DFT results

compound, space group, system, functional, remark, quadrupole coupling constant eQV_zz/h for titanium-47 [MHz]
rutile TiO2, P42/mnm, "Ru on Ti's site, charge +2, spin 1, about C2 symmetry, nucleus: Ti with 6 O at 1.89 to 2.13 Å, 3.66 Å from the atom with the most spin, mean of 2 alike", r2SCAN on HSE06 geometries, "not checked against measurements; the sign means little, as η is near 1", 24.2